First-principles data

According to rev-vdW-DF2, Y6Si2CI6 (space group #12) has a mean atomic volume of 30.1 Å3/atom.

At the HSE06 level, Al8In2N8SbAs (space group #81) shows a mean atomic volume of 13.6 Å3/atom.

At the MACE-MPA-0 (machine-learned potential) level, YCsTe2 (space group #63) shows a mean atomic volume of 40.3 Å3/atom.

At the PBEsol level, Al5Cu2Co2Pt (space group #12) shows a mean atomic volume of 13.4 Å3/atom.

According to r2SCAN, Al4PtRh2 (space group #12) has a mean atomic volume of 14.8 Å3/atom.

At the r2SCAN+D3(BJ) level, Y6Au5Sn (space group Cmmm) shows a mean atomic volume of 23.3 Å3/atom.

At the r2SCAN level, Cu4PtNb (space group #216) shows a mean atomic volume of 12.9 Å3/atom.

According to HSE06, CaBiO3 (space group R-3) has a mean atomic volume of 15.0 Å3/atom.

At the r2SCAN level, AlCo8Nb2Ti (space group #42) shows a mean atomic volume of 11.9 Å3/atom.

According to PBEsol, La6Pd3PtGe4 (space group C2) has a mean atomic volume of 24.5 Å3/atom.

According to EAM (force field), Al3Ag5 (space group #160) has a mean atomic volume of 16.8 Å3/atom.

At the HSE06 level, Ag3Fr3Sb2 (space group #166) shows a mean atomic volume of 40.3 Å3/atom.